Computed values

Task: estimate the DFT-HSE06 result for carbon at the selenium position (C_{Se}) in Zn4SeS3 (space group P-43m, #215) (ordered alloy) (remark: a further charge may be stable).
Answer: lowest stable charge state q -2 e

Q: What does rev-vdW-DF2 give for Cl adsorbed at the Si termination of PtSi(011) (b < a < c axis convention) in the presence of 6.3 pre-adsorbed Cl per nm² (surface cell area 1.58 nm²) (remark: this method missed its lab check on clean surfaces; the layer rearranges into a higher form than its reference, and a lower one may exist)?
A: The binding energy to the surface (negative if bound) is -2.46 eV and the ΔΔE_ads vs. clean surface (positive = weaker binding) is 1.36 eV.

Q: What does DFT-r2SCAN give for Zn on Hf's site in amorphous Hf41Si11N48 (mean over sites) (remark: not checked against measurements; a learned potential made the glass; some hops differ from the host atom's; only 2 sites gave a value; sites were chosen for an easy hop of the host's atom)?
A: The binding energy to a neighboring Hf vacancy (positive = attractive) is -0.58 eV and the vacancy-mechanism activation energy referenced to Hf self-diffusion, ΔE_m − E_b with E_b positive for attraction is -1.28 eV.

Task: estimate the PBEsol at r2SCAN's lattice result for the lithium–silicon complex (Li_{Ga}–Si_{Ga}) in monoclinic Ga2O3 (charge +1, at a 4-fold site of Ga, C1 symmetry, local vibrational mode: the highest of 3, mainly a stretch of O-Si) (remark: its lab check passed, but had no case like this).
Answer: harmonic vibrational frequency 951 cm-1

Q: What does HISS give for O vacancy in amorphous In–Ga–O with a cation ratio In:Ga of 2:1 (29 sampled electron trap sites, E_F at the CBM) (remark: a learned potential made the glass; not checked against measurements)?
A: The share of sites most stable in charge state +2 is 59 % and the share of sites most stable in charge state 0 is 41 %.

Q: What does rev-vdW-DF2 give for an ordered monolayer of the alkyne C20H38 (R-C≡CH → RCC* + ½ H2, R = octadecyl) on pristine Ni(111) (grafting density 3.85 molecules/nm², 1 per simulation cell) (remark: not checked against measurements; uncertain by about 0.2 μB)?
A: The m_spin(coated FM slab) − m_spin(uncoated FM slab) is -1.3 μB per molecule.

Task: estimate the detailed balance with unit sticking on optB88-vdW//rev-vdW-DF2 result for CH3NCH2_ads on platinum (111) (remark: the same calculation in rev-vdW-DF2 missed its lab check on binding energies).
Answer: log10 k_des (s⁻¹) at 200 °C 2.6, log10 k_des (s⁻¹) at 300 °C 5.3 and log10 k_des (s⁻¹) at 400 °C 7.2

Task: estimate the one-shot HSE06 on r2SCAN+rVV10 orbitals and geometries result for a vacuum-separated HfO2 (100) slab containing 6 cation planes and constructed from the antipolar orthorhombic structure (space group Pbca) (2 O removed from each face of the 26 Å² slab cell with 2 F added for each one, indexed using cell edges of 10.0, 5.2 and 5.0 Å) (remark: not checked against measurements; the bare film is only metastable).
Answer: surface reaction energy for HF on the bare film, per O swapped for 2 F with H2O eliminated (negative if downhill) -2.392 eV and IP − IP_bare (each from the bulk valence band edge and averaged over both faces) -0.09 eV

Q: What does PBE0-D3(BJ) on r2SCAN+rVV10 geometries give for the reaction Si-O + CH3OH → Si-OCH3 + H-O of one molecule with one Si-O bond in amorphous silicon oxycarbide with 9% C and no H (modelled as Si42C10O64) (at one 1.67 Å bond picked as typical, with the attacked Si bonded to 3 O and 1 C, and the leaving O to 2 Si at an angle of 131° to the bond) (remark: not checked against measurements; the glass is a bond-switching model; other bonds change too)?
A: The pre-reactive complex energy relative to the separated reactants (free molecule and empty glass) is -0.55 eV.

Task: estimate the PBEsol (partly with r2SCAN force constants) + T-matrix and Boltzmann transport result for platinum at the gallium position (Pt_{Ga}) in ZnInGaO4 (space group R3m, #160) (relaxation time approximation at 300 K, ordered supercell, defect charge -1, Pt displaced from the lattice site after relaxation, defect density 1e20 cm^-3, excluding scattering by free carriers) (remark: the same calculation in r2SCAN missed its lab check on dopants that give free carriers; the defect's scattering is probably a little low; the real, disordered material conducts heat much less well).
Answer: frequency below which phonons carry 50% of the heat 1.2 THz and phonon mean-free-path threshold below which 50% of heat conduction occurs 240 nm

Task: estimate the DFT-PBEsol result for Ca,Nb co-doped antipolar orthorhombic Pbca HfO2 with 3.12% Ca and 6.25% Nb on the cation sites (cell and ions relaxed to zero stress, single Hf29Nb2CaO64 SQS cell) (remark: not checked against measurements).
Answer: relative energy (polar Pca2_1 phase = 0) -16.7 meV per formula unit

Q: What does ωB97X-D3(BJ) give for the gas-phase TS for protolytic formation of MoO(CH3O)2Cl2 from MoO(CH3O)Cl3 and CH3OH with release of HCl (on the singlet potential energy surface)?
A: The incipient H–Cl bond distance is 1.49 Å and the Mayer bond order of the forming H-Cl bond is 0.60.

Q: What does r2SCAN+rVV10 give for the reaction Si-N + HCl → Si-Cl + H-N of one molecule with one Si-N bond in amorphous Si4O5N2 (at one 1.84 Å bond picked for a low product, with the attacked Si bonded to 3 O and 1 N, and the leaving N to 3 Si at angles of 110° and 142° to the bond, with the molecule beside it, before it reacts) (remark: a learned potential made the glass)?
A: The Si(attacked)–N(leaving) distance is 1.96 Å, the Si(attacked)–Cl(molecule) distance is 2.44 Å, the interatomic distance between the reacting molecule's Cl and the migrating H is 1.30 Å and the r(leaving N···transferred H) is 2.89 Å.

Q: What does PBEsol on rescaled r2SCAN geometries give for the S–vacancy complex in Ru (space group P63/mmc, #194) (S adjacent to 9 Ru) (remark: not checked against measurements; the small cell strains the interstitial, raising its energy)?
A: The vacancy trapping energy of interstitial sulfur neglecting zero-point energy (positive when trapping is favorable) is 5.31 eV and the energy released when the vacancy captures an interstitial S atom (positive if exothermic, with r²SCAN zero-point correction) is 5.36 eV.

Q: What does LAK on r2SCAN geometries give for an O atom (bonded to 3 Ga; to 1 In and 3 Ga without the defect; 3.31 Å from the defect) at an O vacancy (charge +2; the missing O was bonded to 3 Ga; nearest metals Ga at 1.6 Å, Ga at 2.0 Å, Ga at 2.1 Å, In at 2.9 Å and Ga at 3.6 Å) in amorphous In-Ga oxide (In:Ga = 1:5) (remark: such values missed their lab check; a learned potential made the glass)?
A: The ¹⁷O quadrupolar coupling constant C_Q is 4.92 MHz.

Q: What does r2SCAN on r2SCAN+rVV10 geometries give for a surface W atom (bonded to 10 W, and to O and C of the adsorbate; 0.1 Å above the adsorbate-free surface's top heavy atom; one of 2 alike) beside intact adsorbed tricarbonyl(1,3-cyclohexadiene)ruthenium on pristine W(110) (θ = 0.88 nm⁻²) (remark: partly dissociated, with a bond stretched by over 18%)?
A: The ground-state partial charge on W from Bader analysis is 0.41 e and the W Bader charge (core-hole state, incl. hole charge) is -0.15 e.

Task: estimate the PBEsol on r2SCAN geometries result for an extra Co atom in amorphous LaAlO3 (charge +2, Fermi level at mid-gap, mean over cells' lowest sites) (remark: not checked against measurements; a learned potential made the glass).
Answer: solution energy relative to bulk Co 1.88 eV and dissolution energy with respect to a free Co atom -3.94 eV

Q: What does DFT-r2SCAN give for the carbon–vacancy complex (C_{S}–V_{S}) in 2H-WS2 (space group P63/mmc, #194) (2H polytype, at the measured lattice, charge 0, C3v symmetry, atom: the defect's C, with 3 W as neighbours)?
A: The highest local vibrational mode (LVM) frequency with only this atom allowed to move is 773 cm-1, the ν̃_E (intermediate-stiffness axis, all other atoms fixed) is 768 cm-1 and the single-atom vibrational frequency in the softest direction with all other atoms frozen is 526 cm-1.

Task: estimate the r2SCAN+rVV10 result for a surface O atom (bonded to 3 Zn, and to Al of the adsorbate; 0.2 Å below the adsorbate-free surface's top heavy atom) beside the adsorbed product of the step AlMe2* → AlMe* + Me* (earlier: AlMe3 monomer dissociates at its bond to Me) on bare w-ZnO(10-10) (θ = 0.75 nm⁻²) (remark: the product may have lower forms).
Answer: shortest O–Zn bond length 1.95 Å, longest O–Zn bond length 2.18 Å and r(O_surf–Al_ads) 1.78 Å

Task: estimate the DFT-HSE06 result for N on O's site with added F near the interface of amorphous HfO2 on amorphous In2O3 (0.6 Å into the amorphous In2O3 from interface 1) (remark: one site in one model; includes a wider rearrangement of the stack; the defect moves or rebonds away from this site; an unsure charge correction; its depth differs with its charge; not checked against measurements).
Answer: E_b(F) at constant q = +4 (vs. free F atom, E_b > 0 means bound) 4.56 eV and E_b(F) at constant q = +3 (vs. free F atom, E_b > 0 means bound) 4.44 eV

Q: What does DFT-HSE06 give for the calcium–iron complex (Ca_{Ga}–Fe_{Ga}) in GaN (charge 0, spin 2, about Cs symmetry, nucleus: Ga with 4 N at 1.94 to 1.98 Å, 3.17 Å from the atom with the most spin)?
A: The C_Q(⁶⁹Ga) is 9.85 MHz, the η_EFG is 0.19, the Voronoi atomic spin population ρ is 0.010 electrons, the N_s↑ − N_s↓ in the atom's PAW sphere is 0.002 electrons, the p contribution to the site's PAW-sphere spin magnetisation is 0.005 electrons and the d contribution to the site's PAW-sphere spin magnetisation is 0.003 electrons.

Q: What does HSE06 on r2SCAN geometries give for an O atom (bonded to 2 In, 1 Ga and 1 Zn; to 2 Ga and 1 Zn without the defect; 2.53 Å from the defect) at interstitial H (charge -1; as H on metal; nearest metals Ga at 1.6 Å, Zn at 1.8 Å, Ga at 3.1 Å, In at 3.2 Å and Ga at 3.3 Å) in amorphous multicomponent oxide with In, Ga and Zn cations in a mole ratio of 1:3:2 (remark: such values missed their lab check; a learned potential made the glass; usually not the lowest form at this charge)?
A: The ¹⁷O quadrupolar coupling constant C_Q is 2.64 MHz.

Task: estimate the rev-vdW-DF2 result for CH3CHCHN(CH3)CH3(ads) on Ni2Al3(10-11) with Al termination (remark: this method missed its lab check on binding energies).
Answer: Gibbs free energy change on adsorption (harmonic) at 200 °C and 10 Pa -0.70 eV, Gibbs free energy change on adsorption (harmonic) at 300 °C and 10 Pa -0.39 eV and Gibbs free energy change on adsorption (harmonic) at 400 °C and 10 Pa -0.08 eV

Task: estimate the DFT-HSE06 result for Pd on Al's site in alpha-Al2O3 (space group R-3c) (charge 0, spin 1/2, about C1 symmetry, nucleus: Pd with 6 O at 1.98 to 2.14 Å, part of the defect and with the most spin) (remark: transition-metal guests' couplings missed their lab check; the orbital term is left out, and may be large).
Answer: dipolar ¹⁰⁵Pd hyperfine coupling constant T (A∥ = A_iso + 2T) -39.6 MHz